gaseous Y(allyl)3⁻, doublet, anion of: tris(allyl)yttrium by ωB97X-D3(BJ) -> charge on the Y atom from Hirshfeld population analysis (HPA) 0.44 e, least positive Hirshfeld charge on one allyl ligand -0.53 e, most positive Hirshfeld charge on one allyl ligand -0.43 e, Y Hirshfeld spin population 0.40, lowest Hirshfeld spin population on one allyl ligand 0.10, highest Hirshfeld spin population on one allyl ligand 0.29